{"formula": "TiGaAl2", "sg": "P4/mmm", "xc": "r²SCAN", "absolute value of eQV_zz/h at the gallium nucleus [MHz]": 20.3, "highest nuclear quadrupole resonance frequency of gallium [MHz]": 10.1, "principal EFG component V_zz at the Al site [×10²¹ V/m²]": 1.99, "EFG asymmetry parameter η at the Al site": 0.54, "absolute value of eQV_zz/h at the aluminum nucleus [MHz]": 7.05, "highest nuclear quadrupole resonance frequency of aluminum [MHz]": 2.01}
{"formula": "monoclinic Br4Cl2HfTl2", "sg": "C2/m", "xc": "r2SCAN+rVV10", "absolute value of eQV_zz/h at the chlorine nucleus [MHz]": 7.80, "highest nuclear quadrupole resonance frequency of chlorine [MHz]": 3.90}
{"formula": "hexagonal AlTiZn", "sg": "P-6m2", "xc": "r²SCAN", "absolute value of eQV_zz/h at the zinc nucleus [MHz]": 10.4, "highest nuclear quadrupole resonance frequency of zinc [MHz]": 3.12, "principal EFG component V_zz at the Al site [×10²¹ V/m²]": 1.63, "EFG asymmetry parameter η at the Al site": 0.00, "absolute value of eQV_zz/h at the aluminum nucleus [MHz]": 5.79, "highest nuclear quadrupole resonance frequency of aluminum [MHz]": 1.74}
{"formula": "monoclinic ScZn2Zr6", "sg": "C2/m", "xc": "r²SCAN", "absolute value of eQV_zz/h at the zinc nucleus [MHz]": 6.07, "highest nuclear quadrupole resonance frequency of zinc [MHz]": 1.82}